Calculated properties

ordered GeSe0.75S0.25 [P-1], N-on-S substitution, an ordered alloy, in the growth that favours it most, with chemical potentials relative to the elements of -1.03 eV for N and -0.6 eV for S by r²SCAN+rVV10 with HSE06 band edges (remark: not checked against measurements) -> formation energy with Fermi level at valence band top (charge 0) 2.47 eV, formation energy with Fermi level at valence band top (charge -1) 2.64 eV, formation energy with Fermi level in mid gap 1.92 eV
cubic Sc2O3 [Ia-3], interstitial Ta, with the pure elements as reservoirs by DFT-HSE06 (remark: a lower state may be missing; a hybrid suits this metal reservoir poorly; not checked against measurements) -> formation energy with Fermi level at valence band top (charge 0) 6.40 eV, formation energy with Fermi level at valence band top (charge -1) 11.54 eV
Ga7AlAs8 [F-43m], W on Ga's site, an ordered alloy, on the 4a site with 4 As neighbours at a mean 2.46 Å, in the growth that favours it most, with chemical potentials relative to the elements of 0 eV for W and -0.75 eV for Ga by r²SCAN with HSE06 band edges (remark: the defect may not keep this charge in a larger cell; not checked against measurements) -> formation energy with Fermi level at valence band top (charge -2) 6.18 eV
ordered Mg0.25Zn0.75Se [P-43m], C-on-Se substitution, an ordered alloy, with the pure elements as reservoirs by DFT-HSE06 (remark: not checked against measurements) -> formation energy with Fermi level at valence band top (charge -2) 9.10 eV
α-quartz germanium dioxide [P3121], Ga-on-Ge substitution, with the pure elements as reservoirs by DFT-HSE06 (remark: not converged with the cell's size; not checked against measurements) -> formation energy with Fermi level at valence band top (charge +3) -1.97 eV
ordered Hf0.5Zr0.5O2 [Cmmm], Re-on-Hf substitution, in the growth that favours it most, with chemical potentials relative to the elements of 0 eV for Re and -6.48 eV for Hf by r²SCAN with HSE06 band edges (remark: the host itself is unstable; the chemical potentials are unsure; not checked against measurements) -> formation energy with Fermi level at valence band top (charge -3) 14.73 eV, formation energy with Fermi level in mid gap 0.73 eV
Al7BN8 [Cm], Ce-on-B substitution, an ordered alloy, with the pure elements as reservoirs by DFT-HSE06 (remark: not converged with the cell's size; a hybrid suits this metal reservoir poorly; not checked against measurements) -> formation energy with Fermi level at valence band top (charge -2) 7.87 eV
ordered In0.5Al0.5P [P-4m2], W-on-In substitution, in the growth that favours it most, with chemical potentials relative to the elements of -0.09 eV for W and 0 eV for In by r²SCAN with HSE06 band edges (remark: not checked against measurements) -> formation energy with Fermi level at valence band top (charge +2) 1.49 eV, formation energy with Fermi level at valence band top (charge +1) 1.69 eV, formation energy with Fermi level at valence band top (charge 0) 3.10 eV, formation energy with Fermi level at valence band top (charge -1) 4.98 eV, formation energy with Fermi level at valence band top (charge -2) 7.60 eV, formation energy with Fermi level in mid gap 2.83 eV
wurtzite indium nitride [P63mc], Pd-on-In substitution, with chemical potentials relative to the elements of -1.53 eV for Pd and 0 eV for In by r²SCAN with HSE06 band edges (remark: an unsure finite-size correction; a lower state may be missing; not checked against measurements) -> formation energy with Fermi level at valence band top (charge +3) 3.92 eV, formation energy with Fermi level at valence band top (charge +2) 4.31 eV, formation energy with Fermi level in mid gap 4.94 eV
ordered Mg0.5Zn0.5O [Pmc21], C-on-Zn substitution, an ordered alloy, in the growth that favours it most, with chemical potentials relative to the elements of 0 eV for C and -0.74 eV for Zn by r²SCAN with HSE06 band edges (remark: the host itself is unstable; the chemical potentials are unsure; not checked against measurements) -> formation energy with Fermi level at valence band top (charge +2) -1.50 eV, formation energy with Fermi level at valence band top (charge 0) 5.17 eV, formation energy with Fermi level in mid gap 2.37 eV
ordered AlSb0.75As0.25 [P-43m], H-on-As substitution, an ordered alloy, in the growth that favours it most, with chemical potentials relative to the elements of -0.71 eV for H and -1.22 eV for As by r²SCAN+rVV10 with HSE06 band edges (remark: an unsure finite-size correction; not checked against measurements) -> formation energy with Fermi level at valence band top (charge -3) 7.58 eV
ordered Mg0.5Zn0.5Se [P-4m2], P-on-Se substitution, an ordered alloy, in the growth that favours it most, with chemical potentials relative to the elements of -0.38 eV for P and -1.48 eV for Se by r²SCAN+rVV10 with HSE06 band edges (remark: not checked against measurements) -> formation energy with Fermi level at valence band top (charge +2) 1.17 eV, formation energy with Fermi level at valence band top (charge +1) 1.36 eV, formation energy with Fermi level at valence band top (charge 0) 1.52 eV, formation energy with Fermi level at valence band top (charge -1) 2.58 eV, formation energy with Fermi level in mid gap 1.11 eV
Al8SbAs7 [F-43m], Se on As's site, an ordered alloy, on the 24g site with 4 Al neighbours at a mean 2.47 Å, in the growth that favours it most, with chemical potentials relative to the elements of -1.68 eV for Se and -1.25 eV for As by r²SCAN with HSE06 band edges (remark: not checked against measurements) -> formation energy with Fermi level at valence band top (charge +1) -0.76 eV, formation energy with Fermi level at valence band top (charge -1) 3.06 eV, formation energy with Fermi level in mid gap 0.07 eV